Within r²SCAN, TiMnPtGa (space group F-43m) is found to have a Fermi-level DOS including spin-orbit effects of 0.71 per eV per atom.

BaSrPd$_2$In$_4$ (space group Amm2) was studied in r²SCAN, where its ħω_p (intraband, unscreened) equals 3.90 eV, its lowest of the three principal unscreened plasma energies equals 3.73 eV, its lowest plasmon energy equals 10.84 eV, its localized surface plasmon resonance quality factor −ε$_1$/ε$_2$ at 633 nm equals 0.10, its percentage of solar radiation absorbed by an opaque slab equals 41 % and its luminous transmittance of a 10 nm thick film equals 29 %.

Within r²SCAN, Sc$_5$Zr$_4$Ag (space group P4/mmm) is found to have a Sc–Ag nearest-neighbor distance of 2.99 angstrom, a Sc–Zr nearest-neighbor distance of 3.18 angstrom and a nearest-neighbour Sc–Sc distance of 3.23 angstrom.

C$_{18}$H$_{20}$Ag$_2$N$_4$O$_6$S$_2$ (space group P-1) was studied in r2SCAN+rVV10, where its energy above hull (E$_{hull}$) equals 240 meV/atom, its cohesive energy (E$_{coh}$) equals 4.74 eV atom⁻¹ and its mass density equals 2.18 g/cm3.

Within r2SCAN+rVV10, (H$_3$O)$_2$SnF$_6$·2H$_2$O (space group P2$_1$/c) is found to have an average net Bader charge per Sn atom of 2.83 e, an average net Bader charge per O atom of -1.24 e, an average net Bader charge per H atom of 0.67 e and an average net Bader charge per F atom of -0.76 e.

Within r²SCAN, CaAuAl (space group P4/nmm) is found to have a wavelength of the reflectance dip of 660 nm and a reflectance at the dip of 55 %.

Within r²SCAN, Ni$_2$InTe (space group Pbcm) is found to have a real part of the relative permittivity at 633 nm of -3.3 and an imaginary permittivity ε″ at 633 nm of 17.

Within r²SCAN, Nb$_2$NiZn (space group P4/mmm) is found to have a number of electrons in occupied 4d states per Nb atom of 4.5, a centroid of the occupied Nb 4d PDOS (E$_F$ = 0) of -2.20 eV, a number of electrons in occupied 3d states per Ni atom of 8.8, a centroid of the occupied Ni 3d PDOS (E$_F$ = 0) of -2.23 eV, a number of electrons in occupied 3d states per Zn atom of 9.9 and a centroid of the occupied Zn 3d PDOS (E$_F$ = 0) of -7.25 eV.

AuPuBr$_6$ (space group C2/m) was studied in r2SCAN+rVV10, where its E$_{form}$ equals -1.00 eV atom⁻¹.

CsGaSnTe3 (space group Cmcm) was studied in r2SCAN+rVV10, where its percentage of solar radiation absorbed by an opaque slab equals 68 %, its luminous transmittance of a 10 nm thick film equals 49 %, its width of the photon-energy range with hyperbolic dispersion equals 0.00 eV and its average imaginary part of the interband relative permittivity (800–2500 nm) equals 3.4.

NiRhAs4 (space group P21/c) was studied in r²SCAN, where its mean atomic volume equals 16.8 Å³/atom.

CaAgZnCl$_5$ (space group C2/c) was studied in r2SCAN+rVV10 shifted to the HSE06 gap, where its optical absorption edge at 1 μm⁻¹ (direct transitions only) equals 5.27 eV, its calculated excess of the optical onset over the energy gap equals 0.44 eV, its optical absorption edge at 10 μm⁻¹ (direct transitions only) equals 6.10 eV, its direct absorption coefficient at 589 nm equals 0.00 per μm and its ideal PCE at 0.5 μm absorber thickness (direct transitions only) equals 0.0 %.